First-principles data

formula & symmetry & case & functional & remark & result \\
\hline
HgF & I4/mmm & - & HLE17 & - & orientationally averaged effective hole mass (harmonic average) 4.077 m_0 \\
Al2OTe2 & Imm2 & - & rMGGAC & - & orientationally averaged effective hole mass (harmonic average) 1.506 m_0 \\
tetragonal CHN & I4mm & at 2 GPa & PBEsol+D3 & doubtful & orientationally averaged effective hole mass (harmonic average) 2.424 m_0 \\
HfLi2Br6 & P-31m & - & TASK & - & orientationally averaged effective hole mass (harmonic average) 1.190 m_0 \\
Ag3SO3F3 & R3 & - & DFT (r2SCAN) & - & orientationally averaged effective hole mass (harmonic average) 2.455 m_0 \\
C18H12As4 & P-1 & - & rVV10 & doubtful: the cells may differ in a second way, such as a distortion that only some of them made, so their differences needn't come from the stated change & orientationally averaged effective hole mass (harmonic average) 0.867 m_0 \\
WMoPb2O8 & I-4 & in the unit cell of Ba2MoWO8 & TPSS & doubtful & orientationally averaged effective hole mass (harmonic average) 1.898 m_0 \\
Ga3In5Se8 & P3m1 & - & PBEsol+D3(BJ) & - & orientationally averaged effective hole mass (harmonic average) 0.173 m_0 \\
AgC2N3 & Pnma & +1.2% (100) biaxial strain & DFT (r2SCAN) & - & orientationally averaged effective hole mass (harmonic average) 1.236 m_0; E(ε) − E(0) -0.088 meV atom⁻¹; avg. in-plane stress (+ = tension) 0.251 GPa \\
ZrSn3S3Se5 & P3m1 & - & rev-vdW-DF2 & - & orientationally averaged effective hole mass (harmonic average) 0.821 m_0 \\
hexagonal BN & - & uniaxially strained by -1.2% along [1-100] & rSCAN & doubtful & orientationally averaged effective hole mass (harmonic average) 1.018 m_0 \\
In3YLa2S6 & C2/m & - & SCAN & - & orientationally averaged effective hole mass (harmonic average) 0.366 m_0 \\